We ran r²SCAN on triclinic Hf3Lu4O12 (space group P-1, triclinic) and found that its m*_DOS (electrons) is 2.0 m₀, its electron effective density of states (Nc) at 300 K is 7.1e+19 cm^-3, its energy separation to the next conduction band is 0.31 eV, its effective mass of holes is 6.2 m₀, its m*_DOS,h is 13 m₀ and its N_V (300 K) is 1.2e+21 cm^-3.
We ran r²SCAN on Rb2Rh(NO3)5·H2O (space group P-1) and found that its m*_DOS (electrons) is 19 m₀, its electron effective density of states (Nc) at 300 K is 2e+21 cm^-3, its energy separation to the next conduction band is 0.06 eV, its m*_DOS,h is 21 m₀, its N_V (300 K) is 2.4e+21 cm^-3 and its E(VB) − E(VB−1) is 0.02 eV.
We ran r²SCAN on monoclinic CuF7Li3 (space group Cm, monoclinic) and found that its m*_DOS (electrons) is 3.3 m₀, its electron effective density of states (Nc) at 300 K is 1.5e+20 cm^-3, its energy offset of the next same-spin conduction band is 0.81 eV, its effective mass of holes is 5.0 m₀, its m*_DOS,h is 6.5 m₀ and its N_V (300 K) is 4.2e+20 cm^-3.
When rhombohedral Al3F12Fr2Li (space group R-3m, rhombohedral) is calculated with r²SCAN, the m*_DOS (electrons) is 0.45 m₀, the electron effective density of states (Nc) at 300 K is 7.6e+18 cm^-3, the energy separation to the next conduction band is 2.09 eV, the effective mass of holes is 19 m₀, the m*_DOS,h is 40 m₀ and the N_V (300 K) is 6.4e+21 cm^-3.